DFT results

amorphous InGaZnO4 (cooled at 3 K/ps), O atom (of those within 4 Å) whose 1s level changes most at an O vacancy (charge +2)
functional: r2SCAN with half a core hole
remark: such values missed their lab check; a learned potential made the glass; some sites aren't minima in HSE06; some sites include a lasting rearrangement of the glass
centroid of the O K-edge absorption (over 528 to 548 eV, with 1 eV broadening, calibrated to ZnO's measured peak, mean over the 4 sites where it's bonded to 1 In, 1 Ga and 1 Zn): 538.84 eV
centroid of the O K-edge absorption (over 528 to 548 eV, with 1 eV broadening, calibrated to ZnO's measured peak, mean over the 4 sites where it's bonded to 1 In, 1 Ga and 2 Zn): 539.03 eV
shift of the onset of the O K-edge absorption (relative to the same atom without the defect, mean over 38 sites): -0.13 eV
shift of the onset of the O K-edge absorption (relative to the same atom without the defect, lowest of 38 sites): -1.27 eV
shift of the onset of the O K-edge absorption (relative to the same atom without the defect, highest of 38 sites): 1.28 eV
scatter (1σ) of the shift of the onset of the O K-edge absorption (over 38 sites): 0.56 eV

amorphous 3:2:1 indium-gallium-zinc oxide, O atom (of those within 4 Å) whose 1s level changes most at an O vacancy (charge +2)
functional: r2SCAN with a full core hole
remark: such values missed their lab check; a learned potential made the glass; some sites aren't minima in HSE06; some sites include a lasting rearrangement of the glass
centroid of the O K-edge absorption (over 528 to 548 eV, with 1 eV broadening, calibrated to ZnO's measured peak, mean over 36 sites): 538.42 eV
centroid of the O K-edge absorption (over 528 to 548 eV, with 1 eV broadening, calibrated to ZnO's measured peak, lowest of 36 sites): 538.09 eV
centroid of the O K-edge absorption (over 528 to 548 eV, with 1 eV broadening, calibrated to ZnO's measured peak, highest of 36 sites): 538.84 eV
scatter (1σ) of the centroid of the O K-edge absorption (over 36 sites): 0.22 eV
centroid of the O K-edge absorption (over 528 to 548 eV, with 1 eV broadening, calibrated to ZnO's measured peak, mean over the 4 sites where it's bonded to 2 In and 1 Ga): 538.34 eV
centroid of the O K-edge absorption (over 528 to 548 eV, with 1 eV broadening, calibrated to ZnO's measured peak, mean over the 5 sites where it's bonded to 2 In, 1 Ga and 1 Zn): 538.40 eV